Simulation summary

Compound  System  Method  Remark  Result
α-cristobalite SiO2(101) with 4.9 single silanols per nm²  band of the O-H stretch of weakly hydrogen-bonded OH bonded to Si (the 2nd highest in wavenumber of 3 such; one mode per cell) at the reacting site after the step Hf-O-H* + HfCl4 → Hf-O-HfCl3* + HCl (earlier: HfCl4 binds at O-H and loses Cl as HCl, then H2O replaces the grafted group's Cl with OH, releasing HCl (three times)), 1.6 nm² cell  rev-vdW-DF2  not checked against measurements; the product may have lower forms  IR intensity per cell with the field normal to the surface 170 km/mol
amorphous oxide with a metal composition of In:Ga:Zn = 3:1:2  12 O atoms (those within 4 Å of the defect) at interstitial H (charge -1; as H on metal; nearest metals Ga at 1.7 Å, In at 1.9 Å, In at 2.3 Å, Zn at 3.2 Å and Ga at 3.5 Å)  r2SCAN  not checked against measurements; a learned potential made the glass; usually not the lowest form at this charge; without the cell's charged background, about 0.2 eV higher per unit of positive charge  mean O 1s binding energy shift in the initial-state approximation, relative to the same atoms without the defect -0.10 eV
V_O near the orthorhombic Hf0.5Zr0.5O2(100)/amorphous SiO2 interface  offset 0.7 Å from interface no. 1 toward the interior of the orthorhombic Hf0.5Zr0.5O2  HSE06  one site in one model; a metastable level; the defect moves or rebonds away from this site; this method missed its lab check  thermodynamic transition level (+2/+1) with respect to the valence band maximum of orthorhombic Hf0.5Zr0.5O2 4.93 eV
surface reaction Si2Cl6(ads) → 2 SiCl3(ads) on Si-terminated C54-TiSi2(111) with 8.8 CH3 per nm² coadsorbed  lateral cell area: 1.36 nm²  harmonic transition-state theory on rev-vdW-DF2  this method missed its lab check on clean surfaces' barriers; the surface itself rearranges; the layer rearranges into a higher form than its reference, and a lower one may exist; may include a further rebuilding of the surface; only an estimate, as no saddle converged; may be too fast, as any rise to the separated fragments isn't counted  log10 of the forward rate coefficient in s⁻¹ at 200 °C -34.3; log10 of the forward rate coefficient in s⁻¹ at 300 °C -26.3; log10 of the forward rate coefficient in s⁻¹ at 400 °C -20.7; log10 γ (reaction probability per gas-phase collision with the surface, no blocking by the layer, 300 °C) -39.9